## (101)-oriented alpha-cristobalite SiO2 with a silanol number of 4.9 OH/nm2 (all single silanols), reaction O-SnBr3* + NH3 → O-SnBr2(NH2)* + HBr (co-reactant's ligand exchange; following O-H* + SnBr4 → O-SnBr3* + HBr; the grafted Sn is bonded to one O of the surface), cell area 1.63 nm²
r2SCAN+rVV10 results
zero-point correction to the barrier height measured from the adsorbed reactants: -0.22 eV
ZPE(TS) − ZPE(separated reactants): -0.06 eV
zero-point energy correction to the adsorption energy before reaction: 0.15 eV
change in zero-point energy from isolated reactants to isolated products: -0.07 eV